Computed values

When B on Si's site next to Ge on Si's site in α-quartz SiO2 (P3221) (charge 0, spin 1/2, about C1 symmetry, nucleus: Si with 4 O at 1.61 to 1.62 Å, 3.33 Å from the atom with the most spin) is calculated with r²SCAN on HSE06 geometries, the net spin on the atom (in its Voronoi cell) is 0.000 electrons.

We ran hybrid DFT (HSE06) on a vacancy of Si in Si2N2O (Cmc21) (charge -3, spin 1/2, about C1 symmetry, nucleus: Si with 1 O at 1.63 Å and 3 N at 1.65 to 1.74 Å, 1.65 Å from the atom with the most spin) and found that its net spin on the atom (in its Voronoi cell) is 0.006 electrons, its net s spin on the atom (in its PAW sphere) is -0.003 electrons, its net p spin on the atom (in its PAW sphere) is -0.005 electrons and its net d spin on the atom (in its PAW sphere) is 0.010 electrons.

When substitutional tantalum in Si (charge -1, spin 1, about Td symmetry, nucleus: Ta with 4 Si at 2.49 Å, part of the defect and with the most spin) is calculated with DD-PBE0 on HSE06 geometries, the net spin on the atom (in its Voronoi cell) is 1.086 electrons.

We ran PBEsol on HSE06 geometries on B on Si's site next to O on C's site in 4H-SiC (P63mc) (4H polytype, charge 0, spin 1/2, on the hexagonal site of C and the quasi-cubic site of Si, about Cs symmetry, nucleus: Si with 1 O at 1.85 Å and 3 C at 1.85 to 1.86 Å, 3.6 Å from the atom with the most spin, mean of 2 alike) and found that its net spin on the atom (in its Voronoi cell) is 0.042 electrons.

We ran DD-PBE0 on HSE06 geometries on an iron-for-hafnium substitution in ordered Hf$_{0.5}$Zr$_{0.5}$O$_2$ (Pc) (polar orthorhombic phase, Hf and Zr in alternate (001) planes, charge +2, spin 2, about C1 symmetry, nucleus: Hf with 7 O at 2.10 to 2.23 Å, 3.7 Å from the atom with the most spin) (remark: a lower, rearranged state exists; the ground state is unsure) and found that its net spin on the atom (in its Voronoi cell) is -0.004 electrons.

We ran PBEsol on HSE06 geometries on interstitial Mo in monoclinic HfO2 (P21/c) (charge +1, spin 1/2, about C1 symmetry, nucleus: Hf with 7 O at 2.10 to 2.26 Å, 2.85 Å from the atom with the most spin) and found that its net spin on the atom (in its Voronoi cell) is 0.010 electrons.

We ran r²SCAN on HSE06 geometries on iron in an interstitial position in sapphire (Al$_2$O$_3$) (charge -1, spin 1/2, about C1 symmetry, nucleus: Fe with 3 O at 1.86 to 2.08 Å and 3 Al at 2.14 to 2.26 Å, part of the defect and with the most spin) (remark: this charge is never the stable one) and found that its net spin on the atom (in its Voronoi cell) is 1.135 electrons.

We ran PBEsol on HSE06 geometries on a vacancy paired with oxygen in an interstitial position in Ge (at the measured lattice, charge -1, spin 1/2, about Cs symmetry, nucleus: Ge with 4 Ge at 2.46 to 2.55 Å, 5.55 Å from the atom with the most spin) (remark: probably depends on the cell's size; sensitive to the k-mesh) and found that its net spin on the atom (in its Voronoi cell) is 0.045 electrons.

We ran r²SCAN on HSE06 geometries on a boron-for-silicon substitution paired with a phosphorus-for-silicon substitution in β-N$_4$Si$_3$ (P6$_3$/m) (charge -1, spin 1/2, about C1 symmetry, nucleus: Si with 4 N at 1.75 to 1.79 Å, 2.52 Å from the atom with the most spin) (remark: this charge is never the stable one) and found that its net spin on the atom (in its Voronoi cell) is 0.128 electrons.

We ran hybrid DFT (HSE06) on an aluminum-for-lanthanum substitution in hexagonal La$_2$O$_3$ (charge -1, spin 1/2, about Cs symmetry, nucleus: La with 7 O at 2.34 to 2.77 Å, 4.09 Å from the atom with the most spin, mean of 2 alike) (remark: the cell is far too small for this state) and found that its net spin on the atom (in its Voronoi cell) is 0.003 electrons, its net d spin on the atom (in its PAW sphere) is 0.002 electrons and its net f spin on the atom (in its PAW sphere) is 0.001 electrons.

We ran PBEsol on HSE06 geometries on an iron-for-titanium substitution in rutile O$_2$Ti (P4$_2$/mnm) (charge +1, spin 3/2, about C2v symmetry, nucleus: Ti with 6 O at 1.92 to 2.02 Å, 2.94 Å from the atom with the most spin, mean of 2 alike) (remark: this charge is never the stable one; the ground state is unsure) and found that its net spin on the atom (in its Voronoi cell) is 0.006 electrons.

We ran DD-PBE0 on HSE06 geometries on copper in an interstitial position in zinc-blende Si$_{0.5}$Ge$_{0.5}$ (an ordered alloy, charge 0, spin 1/2, about Td symmetry, nucleus: Ge with 4 Si at 2.40 Å, 4.81 Å from the atom with the most spin, mean of 4 alike) (remark: probably depends on the cell's size) and found that its net spin on the atom (in its Voronoi cell) is 0.002 electrons.